{"formula": "the gas-phase dissociation Se(iPr)2 → Se(iPr) + iPr", "xc": "r²SCAN-D4//ωB97X-D3(BJ)", "remark": "not checked against measurements", "bond dissociation energy at 0 K [eV]": 2.32}
{"formula": "reaction Fe(CO)3(g) → Fe(CO)2(g) + CO(g)", "xc": "PBE0-D3(BJ)//ωB97X-D3(BJ)", "remark": "not checked against measurements", "bond dissociation energy at 0 K [eV]": 1.50}
{"formula": "dissociation of gaseous PtS into Pt and S atoms", "xc": "ωB97M-V//ωB97X-D3(BJ)", "remark": "not checked against measurements; includes a large, rough spin-orbit shift; a ground state's spin is unsure", "bond dissociation energy at 0 K [eV]": 3.70}
{"formula": "reaction CF2Cl(g) → CFCl(g) + F(g)", "xc": "B2GP-PLYP-D3(BJ)//ωB97X-D3(BJ)", "remark": "not checked against measurements", "bond dissociation energy at 0 K [eV]": 4.01}